Computed values

Task: estimate the r²SCAN result for TiMo4Al [C2/m].
Answer: shear modulus μ 77.7 GPa, Young modulus 206 GPa, negative ratio of transverse to axial strain 0.32, D_calc 8.14 g/cm^3, bulk modulus 195 GPa and universal anisotropy index (5G_V/G_R + K_V/K_R − 6) 0.35